CuZnAs (P63mc, hexagonal)
functional: HSE06
theoretical band gap: 0.09 eV

NaCa2RhO4 (Cmmm)
functional: r2SCAN
theoretical band gap: 1.31 eV